* Zr₃NiP₂ (Pnma): r2SCAN meta-GGA states at Fermi level 0.55 per eV per atom
* Tl₂SnSb₂Te₆ (P3̄1m): r2SCAN+rVV10 states at Fermi level 0.35 per eV per atom
* CaNiGe (Pnma): r2SCAN meta-GGA states at Fermi level 0.633 per eV per atom
* CrB-type tantalum monoboride: r2SCAN meta-GGA states at Fermi level 0.204 per eV per atom
* GdThTe6 (Amm2): r2SCAN meta-GGA states at Fermi level 0.22 per eV per atom